| Formula | Symmetry | Case | Method | Volume [Å³/atom] |
|---|---|---|---|---|
| Al2ZrN2 | #12 | - | HSE06+D3(BJ) | 11.1 |
| Al3B2P3As2 | R3m | - | MACE-MPA-0 (machine-learned potential) | 18.1 |
| TiCu3 | #225 | - | HSE12s | 13.0 |
| Hf2GaC | #194 | - | SevenNet-0 (machine-learned potential) | 16.7 |
| NbW3 | Immm | at 4 GPa | SevenNet-0 (machine-learned potential) | 16.4 |
| LaNiGa3 | #119 | - | HSE06 hybrid DFT | 18.7 |
| CsRbK2Au2Sb2 | #6 | (001) in-plane biaxial strain of -1% | PET-MAD-S 1.6 (machine-learned potential) | 36.8 |
| InGaAl2N4 | #121 | (001) in-plane biaxial strain of -2.4% | r2SCAN meta-GGA | 11.6 |